Calculated properties

[r2SCAN+rVV10 with HSE06 band edges] C2/m In2Ge2O7(010) on P-3m1 BaMg2Bi2(0001): valence band offset (film relative to the substrate) = -4.20 eV, conduction band offset (film relative to the substrate) = -0.895 eV
[r2SCAN+rVV10 with HSE06 band edges] BiOF(001) [P4/nmm]/InGaP2(001) [P-4m2] [zincblende (100)]: valence band offset (film relative to the substrate) = -3.17 eV, conduction band offset (film relative to the substrate) = -0.752 eV
[r2SCAN+rVV10 with HSE06 band edges] Ba2ZrS4(001) [I4/mmm]/Ca2SiO4(100) [Pnma]: valence band offset (film relative to the substrate) = 1.44 eV, conduction band offset (film relative to the substrate) = -3.13 eV
[r2SCAN+rVV10 with HSE06 band edges] KCl(100) [Fm-3m]/RbCaF3(100) [Pm-3m]: valence band offset (film relative to the substrate) = 2.09 eV, conduction band offset (film relative to the substrate) = -0.0340 eV
[r2SCAN+rVV10 with HSE06 band edges] F-43m ZnSe(111)B on R3m InSe(0001), fit 2: valence band offset (film relative to the substrate) = 0.379 eV, conduction band offset (film relative to the substrate) = 1.60 eV
[r2SCAN+rVV10 with HSE06 band edges] Bi2O2Te(101) [I4/mmm]/Ag2ZnSiS4(010) [Pc]: valence band offset (film relative to the substrate) = 0.759 eV, conduction band offset (film relative to the substrate) = -2.02 eV
[r2SCAN+rVV10 with HSE06 band edges] TbPO4(110) [I41/amd]/BaSnO3(100) [Pm-3m] (remark: 4f levels left out): valence band offset (film relative to the substrate) = -1.12 eV, conduction band offset (film relative to the substrate) = 4.21 eV
[r2SCAN+rVV10 with HSE06 band edges] Fm-3m Rb2PbCl6(110) on Pm-3m BaSnO3(110): valence band offset (film relative to the substrate) = -0.940 eV, conduction band offset (film relative to the substrate) = -1.25 eV
[r2SCAN+rVV10 with HSE06 band edges] Ta2O5(100) [C2/c]/WSe2(0001) [P63/mmc]: valence band offset (film relative to the substrate) = -3.30 eV, conduction band offset (film relative to the substrate) = -0.0276 eV
[r2SCAN+rVV10 with HSE06 band edges] BiAlO3(11-20) [R3c]/SiO2(10-10) [P3221]: valence band offset (film relative to the substrate) = 1.49 eV, conduction band offset (film relative to the substrate) = -2.70 eV
[r2SCAN+rVV10 with HSE06 band edges] P63/mmc ScAl3C3(0001) on R-3m Al4C3(0001): valence band offset (film relative to the substrate) = 2.05 eV, conduction band offset (film relative to the substrate) = 0.637 eV
[r2SCAN+rVV10 with HSE06 band edges] P-4m2 HgCdTe2(100) [zincblende (110)] on F-43m SiGe(110): valence band offset (film relative to the substrate) = -0.636 eV, conduction band offset (film relative to the substrate) = -1.21 eV
[r2SCAN+rVV10 with HSE06 band edges] F-43m TaRuSb(110) on Fddd Sc2Se3(001): valence band offset (film relative to the substrate) = 0.401 eV, conduction band offset (film relative to the substrate) = 0.398 eV
[r2SCAN+rVV10 with HSE06 band edges] R-3c NaNO3(0001) on P63/mmc MoSe2(0001): valence band offset (film relative to the substrate) = -2.40 eV, conduction band offset (film relative to the substrate) = 1.33 eV
[r2SCAN+rVV10 with HSE06 band edges] NiF2(101) [P42/mnm]/PbSb2O6(11-20) [P-31m]: valence band offset (film relative to the substrate) = -0.918 eV, conduction band offset (film relative to the substrate) = 1.86 eV
[r2SCAN+rVV10 with HSE06 band edges] NaScO2(0001) [R-3m]/TiO2(101) [P42/mnm]: valence band offset (film relative to the substrate) = 2.22 eV, conduction band offset (film relative to the substrate) = 4.64 eV
[r2SCAN+rVV10 with HSE06 band edges] Fm-3m MgO(100) on P4/nmm CaHI(001): valence band offset (film relative to the substrate) = 0.0797 eV, conduction band offset (film relative to the substrate) = 2.86 eV
[r2SCAN+rVV10 with HSE06 band edges] CaTiO3(010) [Pnma]/Ta3N5(110) [Cmcm]: valence band offset (film relative to the substrate) = -1.66 eV, conduction band offset (film relative to the substrate) = 0.0343 eV
[r2SCAN+rVV10 with HSE06 band edges] SrS2(112) [I4/mcm]/MoSe2(0001) [P63/mmc]: valence band offset (film relative to the substrate) = 0.760 eV, conduction band offset (film relative to the substrate) = 1.73 eV
[r2SCAN+rVV10 with HSE06 band edges] Fm-3m PbSe(111) on P63mc ZnS(10-10) [4H polytype]: valence band offset (film relative to the substrate) = 1.75 eV, conduction band offset (film relative to the substrate) = -1.38 eV
[r2SCAN+rVV10 with HSE06 band edges] Cu2CdSiS4(010) [Pmn21]/ZnS(10-10) [P63mc] [4H polytype]: valence band offset (film relative to the substrate) = 0.569 eV, conduction band offset (film relative to the substrate) = -0.515 eV
[r2SCAN+rVV10 with HSE06 band edges] GdGaO3(110) [Pnma]/MoS2(0001) [R3m] (remark: 4f levels left out): valence band offset (film relative to the substrate) = -2.18 eV, conduction band offset (film relative to the substrate) = 2.24 eV
[r2SCAN+rVV10 with HSE06 band edges] BaSe(100) [Fm-3m]/AlGaN2(010) [Pmc21] [wurtzite (10-10)]: valence band offset (film relative to the substrate) = 0.623 eV, conduction band offset (film relative to the substrate) = -1.10 eV
[r2SCAN+rVV10 with HSE06 band edges] P-1 CaGe2O5(100) on R-3c Al2O3(01-12): valence band offset (film relative to the substrate) = -0.746 eV, conduction band offset (film relative to the substrate) = -4.27 eV
[r2SCAN+rVV10 with HSE06 band edges] PdS2(001) [Pbca]/KCuO2(010) [Cmcm]: valence band offset (film relative to the substrate) = 0.777 eV, conduction band offset (film relative to the substrate) = -1.26 eV
[r2SCAN+rVV10 with HSE06 band edges] PtS2(0001) [P-3m1]/ZnO(10-10) [P63mc]: valence band offset (film relative to the substrate) = 0.572 eV, conduction band offset (film relative to the substrate) = -0.750 eV
[r2SCAN+rVV10 with HSE06 band edges] Fd-3m Si(100) on F-43m CdS(100): valence band offset (film relative to the substrate) = 1.44 eV, conduction band offset (film relative to the substrate) = 0.441 eV; vs experimental value: the interface of Si with CdS: valence band offset 1.55 eV (Si's edge is the higher, 298 K, Si overlayer on cleaved CdS(10-10), valence edges extrapolated linearly, synchrotron photoemission), conduction band offset 0.24 eV (Si's edge is the higher, amorphous Si on cleaved CdS, staggered gaps, photoemission)
[r2SCAN+rVV10 with HSE06 band edges] FeP2(010) [Pnnm]/In2Si2O7(110) [C2/m]: valence band offset (film relative to the substrate) = 2.74 eV, conduction band offset (film relative to the substrate) = -0.427 eV
[r2SCAN+rVV10 with HSE06 band edges] Ba2TiSi2O8(100) [P4bm]/SiO2(101) [I-42d]: valence band offset (film relative to the substrate) = 1.36 eV, conduction band offset (film relative to the substrate) = -0.605 eV
[r2SCAN+rVV10 with HSE06 band edges] B6P(10-11) [R-3m]/TiPtGe(110) [F-43m]: valence band offset (film relative to the substrate) = -1.35 eV, conduction band offset (film relative to the substrate) = 0.344 eV
[r2SCAN+rVV10 with HSE06 band edges] CaMg2Bi2(0001) [P-3m1]/InP(111)B [F-43m], fit 2: valence band offset (film relative to the substrate) = 0.685 eV, conduction band offset (film relative to the substrate) = -0.127 eV
[r2SCAN+rVV10 with HSE06 band edges] SrTa2O6(001) [Pnma]/PbSe(110) [Fm-3m]: valence band offset (film relative to the substrate) = -3.35 eV, conduction band offset (film relative to the substrate) = 1.14 eV